{"compound": "MnAu2Ag (100)", "space_group": "#119", "system": "film 8.0 angstroms in thickness", "method": "TASK", "total magnetic moment per atom [Bohr magnetons per atom]": 1.19}
{"compound": "Cr2Hf2C3", "space_group": "#2", "system": "point defect Mo_Cr, 1/10 substitution", "method": "r²SCAN", "electronic density of states near the Fermi level (within about 0.4 eV) [states/eV per atom]": 0.528}